Calculations on La on the Ga site (La_Ga) in wurtzite gallium nitride (neutral, averaged over directions) with PBEsol (partly with r2SCAN force constants) + T-matrix and Boltzmann transport (remark: the same calculation in r2SCAN missed its lab check; from a small supercell, whose images affect the defect strongly) yield a threshold defect concentration (lowering the lattice thermal conductivity at 300 K by 10%) of 2.5e+18 cm⁻³ and a threshold defect concentration (lowering the lattice thermal conductivity at 300 K by 50%) of 5.3e+19 cm⁻³.

With PBEsol (partly with r2SCAN force constants) + T-matrix and Boltzmann transport, we obtain for N on As's site in cubic BAs [F-43m] (charge -1, 1 unpaired electron, N relaxed off the site, no free-carrier scattering) (remark: the same calculation in r2SCAN missed its lab check on dopants that give free carriers; leaves out scattering by the defect's spin or reorientation; from a small supercell, whose images affect the defect strongly) a threshold defect concentration (lowering the lattice thermal conductivity at 300 K by 10%) of 5.8e+17 cm⁻³ and a threshold defect concentration (lowering the lattice thermal conductivity at 300 K by 50%) of 5.9e+18 cm⁻³.

With r2SCAN + T-matrix and Boltzmann transport, we obtain for H on the O site (H_O) in monoclinic hafnium oxide (threefold O site, charge -1, H relaxed off the site, no free-carrier scattering, averaged over directions) (remark: this method missed its lab check on dopants that give free carriers; the defect's scattering is probably a little low; the change in the bonds probably reaches beyond the atoms calculated; the host's anharmonic force constants fit less well than usual) a threshold defect concentration (lowering the lattice thermal conductivity at 300 K by 10%) of 3e+19 cm⁻³ and a threshold defect concentration (lowering the lattice thermal conductivity at 300 K by 50%) of 5.2e+20 cm⁻³.

With r2SCAN + T-matrix and Boltzmann transport, we obtain for the N vacancy in zinc-blende boron nitride (charge +3, no free-carrier scattering) (remark: this method missed its lab check on dopants that give free carriers; the defect's scattering is probably a little low; a lower structure may have been missed; this charge state may not be the stable one) a threshold defect concentration (lowering the lattice thermal conductivity at 300 K by 10%) of 4.6e+18 cm⁻³ and a threshold defect concentration (lowering the lattice thermal conductivity at 300 K by 50%) of 6e+19 cm⁻³.